First-principles data

Within PBEsol, a sheet of CuF3 (remark: doubtful: two programs disagree under PBEsol) is found to have a theoretical gap between filled and empty levels of 0.797 eV.